ZrMoTiTe6 (space group R3)
functional: BEEF-vdW
remark: doubtful: the cell and its end members may not have kept one structure
energy of mixing from Mo2TiTe6 and Zr2TiTe6 in the R-3 structure: 20.14 meV/atom